First-principles data

1. La2Ru3Pt [R-3m]: DFT (PBEsol) bulk modulus K 164 GPa
2. CuAg [No. 164]: EAM (force field) bulk modulus K 112 GPa
3. Ti₂VMo₉ [No. 71]: DFT (PBEsol) bulk modulus K 245 GPa
4. IrCu₅ [No. 155]: PET-OMAD-S (machine-learned potential) bulk modulus K 184 GPa
5. ZrOSe [No. 129]: DFT (PBEsol) bulk modulus K 160 GPa
6. InFeB₂O₆ [No. 148]: MACE-MPA-0 (machine-learned potential) (remark: not the ground state) bulk modulus K 152 GPa
7. TiIrPtFe [No. 47]: DFT (PBEsol) bulk modulus K 218 GPa
8. ZrTe₂S [No. 11]: rVV10 bulk modulus K 40 GPa
9. PbGe₃O₈ [No. 10]: DFT (PBEsol) bulk modulus K 192 GPa
10. NiSnSb [No. 166]: PET-OMat-S (machine-learned potential) bulk modulus K 77 GPa
11. ordered TiPtSn₀.₅Si₀.₅ [No. 115]: DFT (r2SCAN) bulk modulus K 165 GPa
12. TaRhAu₂ [No. 123]: PET-OMAD-S (machine-learned potential) (remark: doubtful: it relaxed to a cell whose proportions differ from the given one's by over 8%) bulk modulus K 219 GPa
13. CaZnF₅ [No. 15]: PET-MAD-S 1.6 (machine-learned potential) bulk modulus K 73 GPa
14. ordered CdS₀.₂₅Se₀.₂₅Te₀.₅ [No. 160]: PET-MAD-S 1.6 (machine-learned potential) bulk modulus K 44 GPa
15. KNaS [P63/mmc]: MACE-MPA-0 (machine-learned potential) bulk modulus K 23 GPa
16. aluminium arsenate [No. 109]: DFT (PBEsol) bulk modulus K 218 GPa; vs experimental value: AlAsO4 (trigonal, P3121): bulk modulus 36 GPa
17. Mg₃Hf₅ZrN₃ [No. 8]: DFT (PBEsol) bulk modulus K 111 GPa
18. PdIn₂SnBi [No. 156]: optB88-vdW bulk modulus K 46 GPa
19. ordered GaP₀.₆As₀.₄ [No. 160]: PET-MAD-S 1.6 (machine-learned potential) bulk modulus K 72 GPa
20. Rb₂AgIrCl₆ [No. 87]: hybrid DFT (HSE06) bulk modulus K 27 GPa
21. Sr3LaFe4C4 [I4mm]: DFT (PBEsol) bulk modulus K 63 GPa
22. CsAg₃Br₄ [No. 221]: DFT (PBEsol) bulk modulus K 31 GPa
23. VB4 [Immm]: DFT (PBEsol) bulk modulus K 268 GPa
24. Hg3Al3S3IBr2 [P31m]: SOGGA bulk modulus K 17 GPa
25. CuSiSbS [No. 160]: DFT (PBEsol) bulk modulus K 70 GPa
26. LuTlSSe [P-6m2]: DFT (PBEsol) bulk modulus K 50 GPa
27. CaCu₂Zn₂B [No. 123]: PET-OMat-S (machine-learned potential) bulk modulus K 86 GPa
28. In₄PTe₃ [No. 221]: PET-OMAD-S (machine-learned potential) bulk modulus K 53 GPa
29. B₇NAs₆ [No. 146]: DFT (PBEsol) bulk modulus K 157 GPa
30. TaNb₂S₆H₃ [No. 8]: HSE06+D3(BJ) bulk modulus K 74 GPa
31. TaVSi₂Sb₂ [No. 99]: PET-OMat-S (machine-learned potential) bulk modulus K 137 GPa
32. NbVSi [No. 129]: MACE-MPA-0 (machine-learned potential) bulk modulus K 147 GPa